diamond(100)-(2×1), with one H on each dimer atom, after replacing 7.9 H per nm² by F, removal of one surface atom as CF(g), 1.01 nm² surface cell by HSE06//r2SCAN+rVV10 (remark: not checked against measurements; an upper bound) → lowest-energy removal cost among the sites examined, any ligands taken off the surface 9.43 eV
rearranged bare C54-TiSi2(001) carrying 5.1 adsorbed O per nm², removal of one surface atom as Ti(g), 1.57 nm² surface cell by RPBE//r2SCAN+rVV10 (remark: not checked against measurements; a rebuilt layer, which a real surface needn't reach; an upper bound) → lowest-energy removal cost among the sites examined, any ligands taken off the surface 6.44 eV
initially bare Rh(100), after adsorbing 0.9 S per nm², removal of one surface atom as Rh(g), 1.15 nm² cell by rev-vdW-DF2//r2SCAN+rVV10 (remark: not checked against measurements; an upper bound) → lowest-energy removal cost among the sites examined, any ligands taken off the surface 7.03 eV
pristine monoclinic HfO2(-111) slab after adding 10.7 HCl per nm² as adsorbate, removal of one surface atom as HfCl4(g), 1.31 nm² surface cell by RPBE//r2SCAN+rVV10 (remark: not checked against measurements; a rebuilt layer, which a real surface needn't reach; an upper bound) → lowest-energy removal cost among the sites examined, any ligands taken off the surface -0.05 eV
initially bare Ir(100), after adsorbing 20.4 O per nm², removal of one surface atom as IrO3(g), 1.18 nm² cell by r2SCAN+rVV10 (remark: not checked against measurements; a rebuilt layer, which a real surface needn't reach; an upper bound; r2SCAN+rVV10's magnetism here may be an artefact; this coverage is unstable against its neighbours, or a lower structure was missed) → lowest-energy removal cost among the sites examined, any ligands taken off the surface 5.45 eV
Br-adsorbed Ru(10-10) (θ = 4.4 Br/nm², initially adsorbate-free surface), removal of one surface atom as Ru(g), 0.92 nm² surface cell by RPBE//r2SCAN+rVV10 (remark: not checked against measurements; an upper bound; its electronic state is in doubt; r2SCAN+rVV10's magnetism here may be an artefact) → lowest-energy removal cost among the sites examined, any ligands taken off the surface 7.10 eV
Cl-adsorbed GaAs(110) (θ = 13.3 Cl/nm², initially adsorbate-free surface), removal of one surface atom as AsCl3(g), 1.35 nm² surface cell by RPBE//r2SCAN+rVV10 (remark: not checked against measurements; a rebuilt layer, which a real surface needn't reach; an upper bound) → lowest-energy removal cost among the sites examined, any ligands taken off the surface 1.05 eV
S-adsorbed Au(100) (θ = 5.9 S/nm², initially adsorbate-free surface), removal of one surface atom as Au(g), 1.34 nm² surface cell by r2SCAN+rVV10 (remark: not checked against measurements; a rebuilt layer, which a real surface needn't reach; an upper bound) → lowest-energy removal cost among the sites examined, any ligands taken off the surface 4.16 eV
initially unmodified, bare monoclinic WO3(001) in which 1.8 O per square nanometre have each given way to 2 Br, removal of one surface atom as WO2Br2(g), 1.08 nm² surface cell by HSE06//r2SCAN+rVV10 (remark: not checked against measurements; an upper bound) → lowest-energy removal cost among the sites examined, any ligands taken off the surface 2.05 eV
α-quartz SiO2(10-10) with 7.6 vicinal silanols per nm², after adsorbing 0.8 HCl per nm², removal of one surface atom as H2O(g), 1.31 nm² cell by r2SCAN+rVV10 (remark: not checked against measurements; an upper bound) → lowest-energy removal cost among the sites examined, any ligands taken off the surface 0.92 eV
F-adsorbed Pd(111) (θ = 7.6 F/nm², initially adsorbate-free surface), removal of one surface atom as PdF2(g), 0.79 nm² surface cell by r2SCAN+rVV10 (remark: not checked against measurements; a rebuilt layer, which a real surface needn't reach; an upper bound; its electronic state is in doubt; r2SCAN+rVV10's magnetism here may be an artefact) → lowest-energy removal cost among the sites examined, any ligands taken off the surface 3.98 eV
originally adsorbate-free Ge(100) with buckled dimer rows in p(2×2) order, with 7.8 I nm⁻² added by adsorption, removal of one surface atom as GeI2(g), 1.28 nm² surface cell by rev-vdW-DF2//r2SCAN+rVV10 (remark: not checked against measurements; a rebuilt layer, which a real surface needn't reach; an upper bound) → lowest-energy removal cost among the sites examined, any ligands taken off the surface 0.72 eV